{"formula": "EuOsRhSi2", "sg": "I-4m2, tetragonal", "xc": "DFT-r2SCAN", "L*": 73, "CIE a*": 1, "b* value": -1, "C* value in CIELAB color space": 2}
{"formula": "Zr9Mo4Si", "sg": "P6_3/mmc, hexagonal", "xc": "DFT-r2SCAN", "L*": 82, "CIE a*": -1, "b* value": 2, "C* value in CIELAB color space": 2}
{"formula": "TiFe4Sn", "sg": "F-43m", "xc": "DFT-r2SCAN", "L*": 79, "CIE a*": 1, "b* value": 0.00, "C* value in CIELAB color space": 1}
{"formula": "ordered Zr0.25Ti0.75Se2", "sg": "R-3m, rhombohedral", "xc": "r2SCAN+rVV10", "L*": 65, "CIE a*": 13, "b* value": 13, "C* value in CIELAB color space": 18}
{"formula": "ErPtGe", "sg": "Pnma, orthorhombic", "xc": "DFT-r2SCAN", "L*": 72, "CIE a*": -2, "b* value": 5, "C* value in CIELAB color space": 5}
{"formula": "SrCuAu11", "sg": "C2/m", "xc": "DFT-r2SCAN", "L*": 82, "CIE a*": 3, "b* value": 13, "C* value in CIELAB color space": 13}
{"formula": "La4Ir2S", "sg": "C2/m, monoclinic", "xc": "DFT-r2SCAN", "L*": 62, "CIE a*": 2, "b* value": -9, "C* value in CIELAB color space": 9}
{"formula": "La2PtCuGe2", "sg": "P-6m2", "xc": "DFT-r2SCAN", "L*": 68, "CIE a*": 17, "b* value": 3, "C* value in CIELAB color space": 17}
{"formula": "Pt8Cu2Ga", "sg": "C2/m", "xc": "DFT-r2SCAN", "L*": 86, "CIE a*": -1, "b* value": 4, "C* value in CIELAB color space": 4}
{"formula": "Ca3Ni4In2", "sg": "C2/m", "xc": "DFT-r2SCAN", "L*": 78, "CIE a*": 2, "b* value": 1, "C* value in CIELAB color space": 2}
{"formula": "Sr2Pd6Sb", "sg": "C2/m", "xc": "DFT-r2SCAN", "L*": 76, "CIE a*": 4, "b* value": 3, "C* value in CIELAB color space": 5}
{"formula": "Sr2PtAgN", "sg": "P4/mmm, tetragonal", "xc": "DFT-r2SCAN", "L*": 71, "CIE a*": 0.00, "b* value": -2, "C* value in CIELAB color space": 2}
{"formula": "ScCu4Sn", "sg": "F-43m", "xc": "DFT-r2SCAN", "L*": 87, "CIE a*": 0.00, "b* value": 7, "C* value in CIELAB color space": 7}
{"formula": "TaRuRhCu", "sg": "F-43m, cubic", "xc": "DFT-r2SCAN", "L*": 77, "CIE a*": 0.00, "b* value": -4, "C* value in CIELAB color space": 4}
{"formula": "Sc4MgRu3", "sg": "P4/mmm, tetragonal", "xc": "DFT-r2SCAN", "L*": 76, "CIE a*": 1, "b* value": 9, "C* value in CIELAB color space": 9}
{"formula": "ThCr2Si2-type SmNi2As2", "xc": "DFT-r2SCAN", "L*": 76, "CIE a*": 0.00, "b* value": 10, "C* value in CIELAB color space": 10}
{"formula": "LaSbSe", "sg": "Imm2, orthorhombic", "xc": "r2SCAN+rVV10", "L*": 63, "CIE a*": -2, "b* value": 2, "C* value in CIELAB color space": 3}
{"formula": "Sc2Ir3PtSi4", "sg": "P-4m2, tetragonal", "xc": "DFT-r2SCAN", "L*": 74, "CIE a*": 5, "b* value": 5, "C* value in CIELAB color space": 7}
{"formula": "Pt4Sn12Bi", "sg": "Im-3, cubic", "xc": "DFT-r2SCAN", "L*": 84, "CIE a*": 1, "b* value": -1, "C* value in CIELAB color space": 1}
{"formula": "ordered Hf0.5Zr0.5Al3", "sg": "I4mm, tetragonal", "xc": "DFT-r2SCAN", "L*": 81, "CIE a*": 1, "b* value": 2, "C* value in CIELAB color space": 2}
{"formula": "La2Cu2Ag", "sg": "Cmmm", "xc": "DFT-r2SCAN", "L*": 80, "CIE a*": 3, "b* value": 16, "C* value in CIELAB color space": 16}
{"formula": "MgZr2Ta", "sg": "Pmmm", "xc": "DFT-r2SCAN", "L*": 80, "CIE a*": 0.00, "b* value": 2, "C* value in CIELAB color space": 2}
{"formula": "IrPtB", "sg": "P21/m", "xc": "DFT-r2SCAN", "L*": 82, "CIE a*": 2, "b* value": 10, "C* value in CIELAB color space": 10}
{"formula": "Ru6ZnP4", "sg": "P-6m2, hexagonal", "xc": "DFT-r2SCAN", "L*": 78, "CIE a*": 0.00, "b* value": 5, "C* value in CIELAB color space": 5}
{"formula": "LiIrIn2", "sg": "Fm-3m, cubic", "xc": "DFT-r2SCAN", "L*": 70, "CIE a*": 1, "b* value": 3, "C* value in CIELAB color space": 3}
{"formula": "Eu2PBr", "sg": "R-3m, rhombohedral", "xc": "r2SCAN+rVV10", "L*": 53, "CIE a*": 1, "b* value": -4, "C* value in CIELAB color space": 4}
{"formula": "Ti5In2C3", "sg": "R-3m, rhombohedral", "xc": "DFT-r2SCAN", "L*": 76, "CIE a*": 1, "b* value": 2, "C* value in CIELAB color space": 2}
{"formula": "CaMgRhIn3", "sg": "Pmma", "xc": "DFT-r2SCAN", "L*": 82, "CIE a*": 1, "b* value": 1, "C* value in CIELAB color space": 1}
{"formula": "NiGe4", "sg": "P4/mmm, tetragonal", "xc": "r2SCAN+rVV10", "L*": 85, "CIE a*": -3, "b* value": 2, "C* value in CIELAB color space": 4}
{"formula": "BaRuSn4", "sg": "I4/mcm, tetragonal", "xc": "DFT-r2SCAN", "L*": 67, "CIE a*": 3, "b* value": -9, "C* value in CIELAB color space": 9}
{"formula": "CeRh3", "sg": "Pm-3m, cubic", "xc": "DFT-r2SCAN", "L*": 79, "CIE a*": 15, "b* value": 5, "C* value in CIELAB color space": 15}
{"formula": "HoTl", "sg": "Pm-3m, cubic", "xc": "DFT-r2SCAN", "L*": 84, "CIE a*": -1, "b* value": -1, "C* value in CIELAB color space": 2}